Cu1 Ga1 Pd1 Ru1 in Pmmm, no. 47 was studied in hybrid DFT (HSE06), where its calculated E_gap equals 0.00 eV.
Cu1 Mg1 Se4 Zn2 in I-42m, no. 121 was studied in hybrid DFT (HSE06), where its single-crystal elastic constant C11 equals 49.13 GPa, its single-crystal elastic constant C12 equals 69.01 GPa, its single-crystal elastic constant C13 equals 54.03 GPa, its single-crystal elastic constant C33 equals 70.89 GPa and its single-crystal elastic constant C44 equals 19.38 GPa.